With HSE06 with spin-orbit coupling where it matters, over all directions, we obtain for hexagonal RhSCl (space group P6₃mc, No. 186) (carriers: electrons) an effective mass of electrons of 1.29 m_e.
Calculations on tetragonal Cu₁₀In₄Ga₅AlS₂₀ (space group I4̄, No. 82) (carriers: electrons) with HSE06 with spin-orbit coupling where it matters, over all directions yield an effective mass of electrons of 0.20 m_e.
Calculations on LiTiSCl3 (space group P-31m) (carriers: electrons) with HSE06 with spin-orbit coupling where it matters, over all directions yield an effective mass of electrons of 0.94 m_e.
Calculations on rhombohedral Mg₃VO₄ (space group R3̄m, No. 166) with r²SCAN+U, without spin-orbit coupling, over all directions yield an effective mass of electrons of 0.39 m_e.
With HSE06 with spin-orbit coupling where it matters, over all directions, we obtain for tetragonal zinc titanium nitride (space group I4̄2d, No. 122) (carriers: electrons) an effective mass of electrons of 0.69 m_e.
With HSE06 with spin-orbit coupling where it matters, over all directions, we obtain for orthorhombic Ga₂AlAs₃ (space group Imm2, No. 44) (carriers: electrons) an effective mass of electrons of 0.09 m_e.